{"formula": "a-SiO2 with 4.1 F/nm²", "case": "reaction F* + HfCl4 → Cl* + HfFCl3, 10 Pa gas pressure, 1.45 nm² cell", "xc": "transition-state theory on optB88-vdW//r2SCAN+rVV10", "remark": "r2SCAN+rVV10 missed its lab check on sticking probabilities; an unconfirmed saddle; one patch of a glass that a learned potential made; the slab has a lower form; with estimated vibrations", "E_a(from adsorbed state, 250 °C) in the Arrhenius rate law [eV]": 1.00, "log10 of the rate constant from the adsorbed state in s⁻¹ at 250 °C": 2.6, "log10 of the rate constant of the reverse reaction in s⁻¹ at 250 °C": 7.5, "log10 of the reaction probability per surface collision at 250 °C": -8.0}